InZnLaSe3 (Cmcm) was studied in r2SCAN+rVV10, where its first-neighbor distance r(Zn–Se) equals 2.44 Å, its first-neighbor distance r(La–Se) equals 2.99 Å and its first-neighbor distance r(In–Se) equals 3.30 Å.